Simulation summary

Crystal  Space group  Functional  Result
ordered Rb0.5K0.5Te  P-62m, hexagonal  r2SCAN+rVV10  magnetic moment per atom 0.0 μB/atom
Al3AgS5  Cm, monoclinic  r2SCANh  calculated direct gap Eg^dir 2.82 eV; calculated density 2.97 g cm⁻³; energy above the convex hull of competing phases 61 meV atom⁻¹
BiNiLu  P6_3mc, hexagonal  DFT-r2SCAN  volume per atom 21 Å^3/atom
TlF3  Fd-3m  DFT-r2SCAN  bulk modulus B 33 GPa
TcLi2O3  C2/c, monoclinic  DFT-r2SCAN  calculated density 4.97 g cm⁻³; energy above the convex hull of competing phases -65 meV atom⁻¹; cohesive energy 4.99 eV per atom
AuTb3O6  P-1, triclinic  DFT-r2SCAN  volume per atom 14 Å^3/atom
ZrIBr  P-3m1, trigonal  r2SCAN+rVV10  calculated density 5.93 g cm⁻³; energy above the convex hull of competing phases 39 meV atom⁻¹; cohesive energy 4.21 eV per atom
ZrPH  P6_3/mmc, hexagonal  DFT-PBE  volume per atom 13 Å^3/atom
Rh5V3  Amm2, orthorhombic  DFT-r2SCAN  modulus of rigidity (G) 117 GPa; E 304 GPa
CaEuPb  Pnma  DFT-r2SCAN  magnetic moment per atom 0.0 μB/atom
CrMoCCl2  P2/m  r2SCAN+rVV10  magnetic moment per atom 0.0 μB/atom
WTa2CAs  Cmcm, orthorhombic  DFT-r2SCAN  heat of formation -0.3 eV per atom
MnCs4Sb2Cl12  R-3m, rhombohedral  r2SCAN+U+rVV10  volume per atom 31 Å^3/atom
VCr2Se4  C2/m, monoclinic  DFT-r2SCAN  calculated density 5.70 g cm⁻³; energy above the convex hull of competing phases -21 meV atom⁻¹; cohesive energy 4.03 eV per atom
BaCsSb  F-43m, cubic  DFT-r2SCAN  magnetic moment per atom 0.0 μB/atom
ScCrN2  C2/m  r2SCAN+rVV10  calculated energy band gap 1.1 eV
Fe2Co3Cd3O12  Ia-3d, cubic  r2SCAN+U  heat of formation -1.2 eV per atom
HgNiLaH2  P6_3/mmc, hexagonal  DFT-r2SCAN  volume per atom 15 Å^3/atom
YMnV2O6  Pmc21  DFT-r2SCAN  heat of formation -2.8 eV per atom
Ni3Fe2Gd  P6/mmm, hexagonal  DFT-PBE  magnetic moment per atom 0.1 μB/atom
NiKSe2  R-3m, rhombohedral  r2SCAN+rVV10  calculated density 4.84 g cm⁻³; energy above the convex hull of competing phases 100 meV atom⁻¹; cohesive energy 3.47 eV per atom; density of states at the Fermi energy 0.55 per eV per atom
Rh2GdSi2  I4/mmm, tetragonal  DFT-r2SCAN  calculated density 8.47 g cm⁻³; energy above the convex hull of competing phases -101 meV atom⁻¹; cohesive energy 6.02 eV per atom; density of states at the Fermi energy 0.25 per eV per atom
MgLu2Se4  Imma, orthorhombic  r2SCAN+rVV10  calculated density 6.67 g cm⁻³; energy above the convex hull of competing phases 39 meV atom⁻¹; cohesive energy 4.99 eV per atom
Cd2HgTl2Te4  C2/c, monoclinic  r2SCAN+rVV10  magnetic moment per atom 0.0 μB/atom